Simulation summary

formula & case & functional & remark & trap energy above the valence band of 1L WS$_{2}$, 0/-1 transition [eV] \\
\hline
an O dangling bond (backed by two Hf) near the interface of amorphous HfO2 on monolayer WS2 & 1.2 Å into the amorphous HfO2 from interface 1 & r²SCAN+rVV10 & one site in one model; one charge is only metastable; the same calculation in HSE06 missed its lab check & -0.22 \\